First-principles data

With r2SCAN, we obtain for Zr₃Cu₄Ge₂(101̄0) [P6̄2m] (top layer Zr, then Ge) a specific surface energy of 1.98 J/m².
With r2SCAN+rVV10, we obtain for the (11-2) surface of Ba3Zn2As4 [C2/m] (ending in Zn over As) a specific surface energy of 0.66 J/m².
With r2SCAN+rVV10, we obtain for C₂H₈Cl₂CuN₄(001) [C2/c] (top layer H (out of H₃N), then a half-occupied layer of H, a half-occupied layer of C₂H₄, a half-occupied layer of H, CN, Cl, H₂N (out of H₃N) and HN) a specific surface energy of 0.19 J/m².
With r2SCAN+rVV10, we obtain for PdGeSe₄(001) [P2/m] (top layer 2 Se, then PdGe) a specific surface energy of 0.17 J/m².
Calculations on Ta₂B(100) [I4/mcm] (top layer a half-occupied layer of B, then Ta) with r2SCAN yield a specific surface energy of 3.44 J/m².
Calculations on Ruddlesden–Popper La₄Co₃O₁₀(101̄) [P2₁/c] (top layer a half-occupied layer of Co, then O) with r2SCAN yield a specific surface energy of 1.44 J/m².
With r2SCAN+rVV10, we obtain for C₅H₁₆Cl₂MgO₉P₂(001) [P1̄] (top layer H, then a half-occupied layer of H and H) a specific surface energy of 0.08 J/m².
With r2SCAN, we obtain for ScTaRu₂(100) [P4/mmm] (top layer a half-occupied layer of Ru, then ScTa) a specific surface energy of 2.62 J/m².